Simulation summary

At the r2SCAN+rVV10 level, monoclinic C₂₂I₁₄ (C2/m, #12) shows an E_form of 0.36 eV per atom. According to GGA-PBEsol, hexagonal TiZnAl (P6₃/mmc, #194) has a bulk modulus B of 119 GPa. At the r2SCAN meta-GGA level, Ta15Ru (Pm-3m) shows a theoretical energy gap of 0.00 eV. According to RPA@r2SCAN, rhombohedral In₂S₂Se (R3̄m, #166) has an E_form of -0.73 eV per atom. At the rVV10 level, triclinic C₈H₁₄O₄ (P1, #1) (under biaxial strain of -1% in the (010) plane) (remark: doubtful: the cell may not be fully relaxed) shows a hole effective mass (harmonic mean over directions) of 4.445 m_e. According to MS-PBEl, tetragonal Cs₃TaSe₄ (I4̄2m, #121) (external pressure of 1.5 GPa) has a hole effective mass (harmonic mean over directions) of 2.266 m_e. According to HSE06 hybrid DFT, rhombohedral ordered Cd₀.₃₇₅Zn₀.₆₂₅Te (R3m, #160) (external pressure of 6 GPa) has a theoretical energy gap of 2.00 eV. At the BLYP level, TiRhCu2 (I4/mmm) shows a N(E) within ~0.2 eV of EF of 0.477 states/eV per atom and a ⟨vF⟩ of 3.511 10⁵ m/s. At the HSE03 level, monoclinic C₅H₅NO₃S (P2₁/c, #14) (external pressure of 1.5 GPa) shows a theoretical direct band gap of 4.051 eV. According to GGA-PBEsol, tetragonal Mn₆ZnGeN₂ (P4/mmm, #123) has a lattice parameter along the a axis of 3.723 Å, a length of lattice vector c of 7.457 Å, a density of 7.965 g cm⁻³ and an average distance from each atom to its closest neighbor of 2.009 Å. At the r2SCAN meta-GGA level, tetragonal LuCoC₂ (P4/nmm, #129) shows an average volume per atom of 10.7 Å3/atom. According to r2SCAN meta-GGA, tetragonal ordered CaIn₀.₈Al₀.₂ (P4/mmm, #123) has an average volume per atom of 27.8 Å3/atom. According to LDA (VWN), monoclinic PdGeS₃ (C2/m, #12) has a theoretical energy gap of 1.00 eV. At the GGA-PBEsol level, trigonal Co₈NiAg (P3m1, #156) (under biaxial strain of +1% in the (112̄0) plane) shows a N(E) within ~0.2 eV of EF of 0.817 states/eV per atom, a degree of spin polarisation around EF of -61.37 %, a largest local magnetic moment (spin contribution) of 1.676 Bohr magnetons, a ΔE vs. the undeformed cell of 2.397 meV atom⁻¹ and an avg. in-plane stress (+ = tension) of 3.615 GPa. According to GGA-PBEsol, tetragonal Rh₅Zn₄Al (P4/mmm, #123) has an average volume per atom of 13.1 Å3/atom. According to r2SCAN meta-GGA, monoclinic C₄H₁₀Cl₂N₆O₄Zn (P2₁/c, #14) (external pressure of 4 GPa) (remark: without LO-TO splitting) has a highest optical phonon frequency at Γ of 3562 cm⁻¹.